DFT results

Crystal; Symmetry; Method; Calculated density [g/cm³]; Mean NN distance [Å]; a-axis lattice constant [Å]; Unit-cell edge length b [Å]; Unit-cell edge length c [Å]; Conventional unit cell angle β [degrees]
monoclinic In₅GaPAs₅; Cm; r²SCAN; 5.384; 2.536; 7.347; 12.74; 7.334; 109.4